| Compound | Symmetry | Functional | Result |
|---|---|---|---|
| Nb₂S₅ | I4/mmm | PET-OMAD-S (machine-learned potential) | mean atomic volume 33.7 Å^3/atom |
| AuBi2 | Fm-3m | r2SCAN | electronic DOS in a window of about ±0.2 eV centered on the Fermi energy 0.258 states/eV per atom; mean Fermi speed 13.23 10⁵ m/s; elastic constant C11 94.23 GPa; elastic constant C12 60.64 GPa; elastic constant C44 0.08 GPa |